Computed values

| crystal | space group | system | functional | valence band maximum below the vacuum level [eV] |
|---|---|---|---|---|
| BaCaF4 | R-3m | (11-20) surface, 10.3 Å film | revPBE | 5.82 |